With transition-state theory on rev-vdW-DF2//r²SCAN+rVV10, we obtain for HfI4 adsorbed on a full inhibitor layer of butanethiol (bound by BuSH + OH* → C4H9S* + H2O; 3.3 per nm²) on amorphous HfO2 with 6.7 OH per nm² (1.19 nm² cell, gas at 10 Pa) (remark: not checked against measurements; one patch of a glass that a learned potential made; with estimated vibrations) a log10 of the equilibrium fractional coverage by the intact molecule, ignoring reactions (250 °C) of -5.6. With transition-state theory on r²SCAN+rVV10, we obtain for MoCl5 adsorbed on a full inhibitor layer of acetic acid (bound by AcOH → C2H3O2* + ½ H2; 5.6 per nm²) on bare TiN(100) (1.78 nm² cell, gas at 10 Pa) (remark: not checked against measurements; each molecule is taken to wait as the bound ion; the adsorbed precursor is ionized, so this holds only at about one per cell; with estimated vibrations) a log10 of the equilibrium fractional coverage by the intact molecule, ignoring reactions (400 °C) of 0.0. With transition-state theory on rev-vdW-DF2//r²SCAN+rVV10, we obtain for tricarbonyl(trimethylenemethane)ruthenium adsorbed on a full inhibitor layer of butanethiol (bound by BuSH → C4H9S* + ½ H2; 5.9 per nm²) on bare Mo(110) slab (at a gas pressure of 10 Pa, in a 1.54 nm² simulation cell) (remark: not checked against measurements; with estimated vibrations) a log10 of the equilibrium fractional coverage by the intact molecule, ignoring reactions (250 °C) of -11.6. Calculations on RuO4 adsorbed on a full inhibitor layer of trimethylamine (bound by NMe3 → C3H8N* + ½ H2; 3.2 per nm²), less one molecule per cell, on bare Ru(0001) slab (at a gas pressure of 10 Pa, in a 1.57 nm² simulation cell) with transition-state theory on optB88-vdW//r²SCAN+rVV10 (remark: not checked against measurements; with estimated vibrations) yield a log10 of the equilibrium fractional coverage by the intact molecule, ignoring reactions (250 °C) of 0.0.